[r²SCAN with a full core hole] amorphous phase of InGaZnO4 (3 K/ps quench), O atom (neighbours Ga at 1.87 Å (which has 4 O), Ga at 1.91 Å (5 O), Zn at 2.15 Å (4 O), Zn at 2.24 Å (3 O); 3.17 Å from the defect) at an O vacancy (charge 0; the missing O was bonded to 1 Ga and 3 Zn; nearest metals Ga at 1.6 Å, Zn at 1.8 Å, Zn at 1.8 Å, Zn at 3.1 Å and Ga at 3.4 Å), spectral broadening 1 eV, measured ZnO peak used as the energy calibration standard (remark: such values missed their lab check; a learned potential made the glass): onset energy of the oxygen K-edge NEXAFS spectrum at the 0.25 Mb level = 533.02 eV, center of mass of the O K-edge XAS spectrum between 528 and 548 eV = 538.34 eV, photon energy of the 1st of 3 absorption maxima at the oxygen K edge = 535.2 eV, O K-edge XAS peak position (peak 2 of 3) = 537.6 eV, oxygen K-edge NEXAFS peak position (3rd peak out of 3) = 544.0 eV